- ScZr₂C₃ (No. 71): r²SCAN ρ 5.62 g/cm^3, energy above the convex hull of competing phases 77 meV atom⁻¹, atomisation energy per atom 7.17 eV/atom, DOS at EF 0.34 per eV per atom
- CoV₂Se₄ (No. 12): r²SCAN volume per atom 18.9 Å³ per atom